Task: estimate the r2SCAN+rVV10 result for amorphous Ta-Ba-Hf-O (cation ratio Ta:Ba:Hf = 85:8:7) (remark: a learned potential made the glass).
Answer: mass density 7.545 g/cc, Young's modulus 89.2 GPa, average cation coordination number 5.99, mean bond length ⟨d⟩ 2.076 Å and formation energy per atom (E_form) -3.11 eV atom⁻¹

Task: estimate the r2SCAN+rVV10 result for amorphous Si-Se-S (36 at.% Se and 21 at.% S, balance Si) (remark: a learned potential made the glass).
Answer: mass density 2.789 g/cc, Young's modulus 23.9 GPa, mean coordination 2.86, mean bond length ⟨d⟩ 2.264 Å and formation energy per atom (E_form) -0.379 eV atom⁻¹

Task: estimate the r2SCAN+rVV10 result for amorphous aluminum boron silicon oxide (Al0.56B0.25Si0.19O1.595) (remark: a learned potential made the glass).
Answer: mass density 2.724 g/cc, Young's modulus 97.7 GPa, average cation coordination number 4.08, mean bond length ⟨d⟩ 1.694 Å and formation energy per atom (E_form) -2.97 eV atom⁻¹

Q: What does r2SCAN+rVV10 give for amorphous Ge-doped SiO2 (10 cation % Ge) (remark: a learned potential made the glass)?
A: The mass density is 2.357 g/cc, the Young's modulus is 67.3 GPa, the average cation coordination number is 4.00, the mean bond length ⟨d⟩ is 1.634 Å and the formation energy per atom (E_form) is -2.84 eV atom⁻¹.

Task: estimate the r2SCAN+rVV10 result for amorphous tin zinc hafnium gallium oxide (Sn0.57Zn0.24Hf0.11Ga0.08O1.72) (remark: a learned potential made the glass).
Answer: mass density 6.639 g/cc, Young's modulus 123 GPa, average cation coordination number 5.45, mean bond length ⟨d⟩ 2.045 Å and formation energy per atom (E_form) -1.97 eV atom⁻¹

Task: estimate the r2SCAN+rVV10 result for amorphous Sb-S (49 at.% S, balance Sb) (remark: a learned potential made the glass).
Answer: mass density 4.539 g/cc, Young's modulus 22.0 GPa, mean coordination 2.58, mean bond length ⟨d⟩ 2.591 Å and formation energy per atom (E_form) -0.132 eV atom⁻¹

Q: What does r2SCAN+rVV10 give for amorphous As-Se-Si-Sb (33 at.% Se, 17 at.% Si and 11 at.% Sb, balance As) (remark: a learned potential made the glass)?
A: The mass density is 4.243 g/cc, the Young's modulus is 18.5 GPa, the mean coordination is 2.84, the mean bond length ⟨d⟩ is 2.450 Å and the formation energy per atom (E_form) is -0.107 eV atom⁻¹.

Task: estimate the r2SCAN+rVV10 result for amorphous HfZrAlON (17 at.% Hf, 11 at.% Zr, 7.4 at.% Al, 60.1 at.% O and 4.5 at.% N) (remark: a learned potential made the glass).
Answer: mass density 7.238 g/cc, Young's modulus 138 GPa, average cation coordination number 6.02, mean bond length ⟨d⟩ 2.070 Å and formation energy per atom (E_form) -3.45 eV atom⁻¹

Q: What does r2SCAN+rVV10 give for amorphous hafnium aluminum titanium oxide (Hf0.43Al0.37Ti0.2O1.815) (remark: a learned potential made the glass)?
A: The mass density is 6.358 g/cc, the Young's modulus is 145 GPa, the average cation coordination number is 5.56, the mean bond length ⟨d⟩ is 1.978 Å and the formation energy per atom (E_form) is -3.45 eV atom⁻¹.

Task: estimate the r2SCAN+rVV10 result for amorphous Hf31Zr24Mg23Al22 oxide (remark: a learned potential made the glass).
Answer: mass density 6.048 g/cc, Young's modulus 140 GPa, average cation coordination number 5.60, mean bond length ⟨d⟩ 2.042 Å and formation energy per atom (E_form) -3.45 eV atom⁻¹

Task: estimate the r2SCAN+rVV10 result for amorphous Zr59Ta31Sc10 oxide (remark: a learned potential made the glass).
Answer: mass density 6.189 g/cc, Young's modulus 115 GPa, average cation coordination number 6.21, mean bond length ⟨d⟩ 2.080 Å and formation energy per atom (E_form) -3.45 eV atom⁻¹

Q: What does a learned potential give for amorphous Si59Ta30La11 oxide?
A: The mass density is 4.176 g/cc, the total atom concentration is 65.07 atoms/nm³ and the average cation coordination number is 4.73.

Task: estimate the r2SCAN+rVV10 result for amorphous hafnium niobium oxide (Hf0.5Nb0.5O2.25) (remark: a learned potential made the glass).
Answer: mass density 6.602 g/cc, Young's modulus 104 GPa, average cation coordination number 6.09, mean bond length ⟨d⟩ 2.046 Å and formation energy per atom (E_form) -3.25 eV atom⁻¹

Task: estimate the a learned potential result for amorphous Se-As (47 at.% As, balance Se).
Answer: mass density 4.272 g/cc, total atom concentration 33.38 atoms/nm³ and mean coordination number ⟨r⟩ 2.48

Task: estimate the r2SCAN+rVV10 result for amorphous Si75Al19B6 oxynitride with 40% N (remark: a learned potential made the glass).
Answer: mass density 2.728 g/cc, Young's modulus 137 GPa, average cation coordination number 3.97, mean bond length ⟨d⟩ 1.699 Å and formation energy per atom (E_form) -2.12 eV atom⁻¹

Task: estimate the r2SCAN+rVV10 result for amorphous SiBLaON (24.2 at.% Si, 9.4 at.% B, 7.4 at.% La, 30.1 at.% O and 28.9 at.% N) (remark: a learned potential made the glass).
Answer: mass density 3.462 g/cc, Young's modulus 106 GPa, average cation coordination number 4.25, mean bond length ⟨d⟩ 1.906 Å and formation energy per atom (E_form) -2.08 eV atom⁻¹

Q: What does r2SCAN give for amorphous Zr39Si27Ti21Ni13 (remark: a learned potential made the glass)?
A: The mass density is 5.760 g/cc, the mean coordination is 11.9, the mean bond length ⟨d⟩ is 2.919 Å and the formation energy per atom (E_form) is -0.503 eV atom⁻¹.

Task: estimate the r2SCAN+rVV10 result for amorphous ITZO (Sn:In:Zn = 50:36:14) (remark: a learned potential made the glass).
Answer: mass density 6.677 g/cc, Young's modulus 119 GPa, average cation coordination number 5.64, mean bond length ⟨d⟩ 2.097 Å and formation energy per atom (E_form) -1.76 eV atom⁻¹

Task: estimate the r2SCAN+rVV10 result for amorphous Si-Zr-O (cation ratio Si:Zr = 75:25) (remark: a learned potential made the glass).
Answer: mass density 2.846 g/cc, Young's modulus 66.8 GPa, average cation coordination number 4.34, mean bond length ⟨d⟩ 1.750 Å and formation energy per atom (E_form) -3.10 eV atom⁻¹

Task: estimate the r2SCAN+rVV10 result for amorphous Si62Al26Ca12 oxynitride with 17% N (remark: a learned potential made the glass).
Answer: mass density 2.687 g/cc, Young's modulus 101 GPa, average cation coordination number 4.37, mean bond length ⟨d⟩ 1.836 Å and formation energy per atom (E_form) -2.70 eV atom⁻¹

Q: What does r2SCAN+rVV10 give for amorphous Ge-Te-Se (36 at.% Te and 16 at.% Se, balance Ge) (remark: a learned potential made the glass)?
A: The mass density is 5.334 g/cc, the Young's modulus is 29.4 GPa, the mean coordination is 2.97, the mean bond length ⟨d⟩ is 2.661 Å and the formation energy per atom (E_form) is -0.000303 eV atom⁻¹.

Q: What does r2SCAN+rVV10 give for amorphous Se-Te-Si-As (20 at.% Te, 17 at.% Si and 6 at.% As, balance Se) (remark: a learned potential made the glass)?
A: The mass density is 4.193 g/cc, the Young's modulus is 15.7 GPa, the mean coordination is 2.44, the mean bond length ⟨d⟩ is 2.411 Å and the formation energy per atom (E_form) is -0.179 eV atom⁻¹.

Q: What does r2SCAN+rVV10 give for amorphous SiAlBON (24.3 at.% Si, 8.6 at.% Al, 6.3 at.% B, 40.1 at.% O and 20.7 at.% N) (remark: a learned potential made the glass)?
A: The mass density is 2.640 g/cc, the Young's modulus is 126 GPa, the average cation coordination number is 3.87, the mean bond length ⟨d⟩ is 1.673 Å and the formation energy per atom (E_form) is -2.21 eV atom⁻¹.

Q: What does r2SCAN give for amorphous Ni-Ti-W-Si (28 at.% Ti, 15 at.% W and 6 at.% Si, balance Ni) (remark: a learned potential made the glass)?
A: The mass density is 9.246 g/cc, the mean coordination is 12.4, the mean bond length ⟨d⟩ is 2.649 Å and the formation energy per atom (E_form) is -0.210 eV atom⁻¹.